First-principles data

In₇K₅ in P4/mmm, no. 123 by r2SCAN → rigidity modulus 6 GPa, E 16 GPa
OsLuTm₄Te₄ in Cm, no. 8 by r2SCAN+rVV10 (remark: 4f moments left out; the magnetic order is undecided) → net magnetization 0.09 μ_B/atom